Formula, Symmetry, Theory, Width of the hyperbolic range of photon energy [eV], Chroma C*, Lightness L*, Redness a*, Yellowness b*, Least plasma energy over polarisations [eV]
Zn2Zr4N, "Fd-3m, No. 227", r²SCAN, 0.00, 2, 77.2, 1, -1, 1.69